Computed values

According to DFT (r2SCAN), AlZr2Hf (#123) has an E_f of -0.3 eV/atom. At the r2SCAN+rVV10 level, Pb3Sn2Se5 (Immm) (remark: doubtful: it includes the strain energy of another functional's geometry) shows an E_f of -0.6 eV/atom. At the MS-PBEl level, SrCuIn3 (I4mm) (remark: doubtful: it includes the strain energy of another functional's geometry) shows an E_f of -0.3 eV/atom. At the r2SCAN+D3(BJ) level, Se2Br (#12) shows an E_f of -0.1 eV/atom. At the SCAN+rVV10 level, Pb2HgSnS4 (Pmm2) (remark: doubtful: it includes the strain energy of another functional's geometry) shows an E_f of -0.4 eV/atom. According to hybrid DFT (HSE06), Nb3Ru (Immm) (remark: doubtful: it includes the strain energy of another functional's geometry) has an E_f of -0.3 eV/atom. At the hybrid DFT (HSE06) level, AgVTi2 (#131) shows an E_f of 0.2 eV/atom. According to rVV10, Mg4Cl3FAt4 (#121) has an E_f of -1.5 eV/atom. According to SG4, LiNa3Cs2P2 (#6) has an E_f of -0.3 eV/atom. At the hybrid DFT (HSE06) level, Cu2Ag2LaMg (#164) shows an E_f of -0.2 eV/atom. According to WC, Cs5AuSOSe (P4mm) (remark: doubtful: it includes the strain energy of another functional's geometry) has an E_f of -1.0 eV/atom. According to PET-MAD-S 1.6 (machine-learned potential), Hg2CdMgTe4 (#6) has an E_f of -0.5 eV/atom. According to hybrid DFT (HSE06), AlHg2CuSeS3 (#8) has an E_f of -0.6 eV/atom. At the SevenNet-0 (machine-learned potential) level, Ruddlesden-Popper Cd2Rb3Cl7 shows an E_f of -1.6 eV/atom. According to LAK, PbGe9 (R3m) (remark: doubtful: it includes the strain energy of another functional's geometry) has an E_f of 0.1 eV/atom. At the PET-MAD-S 1.6 (machine-learned potential) level, ZnCuSr2 (#38) shows an E_f of -0.1 eV/atom. According to DFT (r2SCAN), ordered InSb0.75P0.25 (#8) has an E_f of -0.2 eV/atom. At the DFT-PBEsol level, Pt2K4SeS3 (#5) shows an E_f of -1.0 eV/atom. At the DFT (r2SCAN) level, GaWS4 (#12) shows an E_f of -0.6 eV/atom. At the DFT (r2SCAN) level, CrTiC2 (#160) shows an E_f of -0.4 eV/atom. According to PET-OMat-S (machine-learned potential), Cd2PbTe3 (#9) (remark: doubtful: it relaxed to a cell whose proportions differ from the given one's by over 8%) has an E_f of -0.4 eV/atom. According to DFT (r2SCAN), PtIrScMg (#99) has an E_f of -1.0 eV/atom. At the r2SCAN+SOC level, AuLa2Si (#47) shows an E_f of -0.7 eV/atom. At the DFT (LDA) level, Al2CS (#122) shows an E_f of -0.7 eV/atom.